Simulation summary

Nb3WMo2 (space group Cm), (010) surface, 9.6 Å film
functional: r2SCAN
surface energy: 3.32 J/m2

Cd1 Cu1 Ga1 S3 (space group Cm), (0 1 0) surface plane, t_film = 3.8 Å
functional: PBEsol
surface energy: 0.37 J/m2

Al3 Ir1 (space group P4_2/mnm), Fe replacing Ir, substituted fraction x = 1/8
functional: PBEsol
density of states within about 0.4 eV of the Fermi level: 0.272 states/eV per atom

Cu1 La1 Ni1 Si2 (space group P4/nmm)
functional: r2SCAN+rVV10
density of states within about 0.2 eV of the Fermi level: 0.363 states/eV per atom

wurtzite CdSe (space group P6_3mc), Ti replacing Cd, with 25% titanium
functional: DD-RSH-CAM
net spin moment of the cell: 2 μB
largest spin moment on one atom: 1.670 μB

chalcopyrite AgAlS2 (space group I-42d), Ir substituting for Al, 1 in 8
functional: TASK
net spin moment of the cell: 2.007 μB
largest spin moment on one atom: 1.217 μB

In1 O4 V1 (space group Cmcm), Se replacing vanadium, substituted fraction x = 1/6
functional: r2SCAN+D3(BJ)-ATM
remark: doubtful: it includes the strain energy of another functional's geometry
substitution energy: 7.76 eV

ordered BiSbSe1.5Te1.5, neutral antisite Bi on the Te sublattice (3-fold site) in a sheet, calculated in a cell of 20 atoms
functional: HSE06
remark: doubtful: the cells may differ in a second way, such as a distortion that only some of them made, so their differences needn't come from the stated change
calculated widest gap near the Fermi level: 0.444 eV
calculated gap between filled and empty levels: 0.258 eV

Cu1 Ga2 La1 Mg1 (space group I-4m2)
functional: r2SCAN+SOC
density of states within about 0.2 eV of the Fermi level: 0.425 states/eV per atom

Fe2 O3 (space group R-3c), F replacing O, with 16.7% fluorine
functional: HSE06
remark: doubtful: the cells may be in different spin or electronic states, so their differences needn't come from the stated change
net spin moment of the cell: 19 μB

ordered Hf0.5Zr0.5STe (space group Cm), free-standing 2D crystal, 2-layer
functional: r2SCAN+D3(BJ)
ionization energy: 5.11 eV

ordered Mg0.4Zn0.6Se (space group I-4m2)
functional: PBEsol
bulk modulus: 57 GPa

Ag1 Cd2 Ga1 S4 (space group I-42m), (1 0 0) surface plane, t_film = 8.6 Å
functional: HSE12
electron affinity: 4.46 eV

S2 Te1 Zn3 (space group Cmc2_1)
functional: PBEsol
hole mass (harmonic mean over directions): 0.424 m_e
energy of mixing from ZnTe and ZnS in the P63mc structure: 28.05 meV/atom

Ga2STe2 (space group Imm2), (100) surface, 10.3 Å film
functional: LDA
ionization energy: 5.41 eV

Rh3 W1 (space group P6_3/mmc), Mo replacing W, substituted fraction x = 1/6
functional: HSE06
density of states within about 0.4 eV of the Fermi level: 0.551 states/eV per atom